* IrLaRhSb₂ (P4/nmm, No. 129), (100) facet, 9.1 Å thick film: DFT (r2SCAN) work function 4.09 eV
* Au₇Ga₂Zn₂ (Imm2, No. 44), (010) facet, 12.4 Å thick film: hybrid DFT (HSE06) work function 4.71 eV
* GeNiZr (P4/nmm, No. 129), (100) facet, 13.3 Å thick film: HSEsol work function 4.02 eV
* B₆Nb₂Y (P6/mmm, No. 191), (101̄0) facet, 4.7 Å thick film: r2SCAN+SOC work function 4.85 eV
* ScTeY (P4/nmm, No. 129), (100) facet, 6.3 Å thick film: hybrid DFT (HSE06) work function 3.37 eV
* FePt₅Zn₄ (P4/mmm, No. 123), (101) facet, 11.1 Å thick film: optB88-vdW work function 4.15 eV
* Cu2HfP2 (P-3m1), (10-11) surface, 8.6 Å film: vdW-DF2 work function 5.47 eV
* Ir₂RuW₃ (P4/mmm, No. 123), (101) facet, 8.0 Å thick film: HSE12s work function 4.63 eV